| formula | case | functional | remark | spin-up minus spin-down electron count in the atom's Voronoi cell [electrons] | N$_s$↑ − N$_s$↓ in the atom's PAW sphere [electrons] | p-orbital spin population in the atom's PAW sphere [electrons] |
|---|---|---|---|---|---|---|
| 4H-SiC | H–P complex ($\mathrm{H_{i}}$–$\mathrm{P_{C}}$), 4H polytype, charge +1, spin 1/2, on the hexagonal site of C, about Cs symmetry, nucleus: Si with 4 C at 1.87 to 1.89 Å, 4.08 Å from the atom with the most spin, mean of 2 alike | HSE06 | this charge is never the stable one | 0.009 | 0.002 | 0.005 |